First-principles data

Q: What does r²SCAN+D3(BJ)-ATM give for Li4OBr2 [I4/mmm]?
A: The V/N is 14.6 Å^3/atom.

Q: What does SCAN give for Ag3InTiSe4 [P-43m]?
A: The V/N is 28.0 Å^3/atom.

Task: estimate the r2SCAN result for Mg2Y3Au3Zn [Amm2].
Answer: V/N 21.9 Å^3/atom

Q: What does r2SCAN give for Sr2CdSb2 [Cmc21]?
A: The V/N is 34.1 Å^3/atom.

Task: estimate the PBEsol result for Mn2PtNi9 [P-3m1].
Answer: V/N 11.1 Å^3/atom

Q: What does PBEsol give for BaAu2SiS2Se2 [P21212]?
A: The V/N is 24.9 Å^3/atom.

Q: What does r2SCAN give for Bi2Si2O7 [C2/m]?
A: The V/N is 13.9 Å^3/atom.

Task: estimate the HSE06 result for Ta4Pd [P-1].
Answer: V/N 17.5 Å^3/atom

Q: What does PET-OMAD-S (machine-learned potential) give for Zr3Ti3GeSi2 [P-62m]?
A: The V/N is 17.4 Å^3/atom.

Q: What does r2SCAN give for BaSr3Ca2Tc2O12 [P-4]?
A: The V/N is 13.9 Å^3/atom.

Q: What does HSE06 give for SrSiS3 [Pm-3m]?
A: The V/N is 19.8 Å^3/atom.

Q: What does HSE06 give for Nb4Co3 [P6/mmm]?
A: The V/N is 14.2 Å^3/atom.

Q: What does LDA give for KNa2Au3P2 [R-3m]?
A: The V/N is 21.7 Å^3/atom.

Task: estimate the vdW-DF2 result for ScNiLiAl [Imm2].
Answer: V/N 15.3 Å^3/atom

Task: estimate the r²SCAN+SOC result for Ti2Pt [I4/mmm].
Answer: V/N 15.8 Å^3/atom

Task: estimate the PET-OMat-S (machine-learned potential) result for CaAg2SnGe [Cmcm].
Answer: V/N 23.2 Å^3/atom

Q: What does PBEsol give for ZrTiAs2TeSe [Imm2]?
A: The V/N is 19.8 Å^3/atom.

Q: What does r2SCAN give for Y2Nb2C3 [C2/m]?
A: The V/N is 15.7 Å^3/atom.

Q: What does rigid-ion Morse (force field) give for Mg3Sc2SiO8 [Cm]?
A: The V/N is 11.1 Å^3/atom.

Task: estimate the HSE06 result for Ba2CdSb2 [Cmc21].
Answer: V/N 38.4 Å^3/atom

Q: What does MACE-MPA-0 (machine-learned potential) give for NbTa5W3 [Imm2]?
A: The V/N is 17.5 Å^3/atom.

Task: estimate the PET-OMAD-S (machine-learned potential) result for TiNbPdZn [P4mm].
Answer: V/N 15.4 Å^3/atom

Task: estimate the PET-MAD-S 1.6 (machine-learned potential) result for ScIrSn [P-62m].
Answer: V/N 18.7 Å^3/atom

Task: estimate the HSE06 result for HfTaNbWSi2 [Cm].
Answer: V/N 16.1 Å^3/atom

Q: What does PET-OMAD-S (machine-learned potential) give for Cs2NbI6 [Fm-3m]?
A: The V/N is 40.1 Å^3/atom.

Task: estimate the PBEsol result for AgCuAu2Sn2 [Immm].
Answer: V/N 18.7 Å^3/atom

Task: estimate the SevenNet-0 (machine-learned potential) result for InGa5PAs5 [P1].
Answer: V/N 24.1 Å^3/atom

Q: What does PBEsol give for Ti4Ir3 [P63/m]?
A: The V/N is 15.2 Å^3/atom.

Task: estimate the r²SCAN+D3(BJ) result for La4In2O [I4/mmm].
Answer: V/N 29.8 Å^3/atom

Q: What does HSEsol give for Y4BSe3 [Cmmm]?
A: The V/N is 22.3 Å^3/atom.

Q: What does PBEsol give for NiAu5In4 [C2/m]?
A: The V/N is 19.9 Å^3/atom.

Task: estimate the r2SCAN result for HfZr7Pt2Cu2 [Cm].
Answer: V/N 19.6 Å^3/atom